- As1 Bi1 Ga1 In1 (P3m1): r2SCAN (remark: doubtful) DOS within ~0.2 eV of E_F 0.177 states/eV per atom
- NbW₃ intermetallic (Cmmm), biaxially strained by -1.5% in the (001) plane: PW91 DOS within ~0.2 eV of E_F 0.426 states/eV per atom, E(ε) − E(0) 10.74 meV/atom, direction-averaged in-plane stress σ_ip (positive for tension) -7.298 GPa
- Mo1 Nb1 Se3 Te1 (P3m1): rVV10 DOS within ~0.2 eV of E_F 0.607 states/eV per atom
- Ni₃Cu₃Sn₂ intermetallic (Pm), biaxially strained by -1.5% in the (001) plane: optB88-vdW DOS within ~0.2 eV of E_F 0.488 states/eV per atom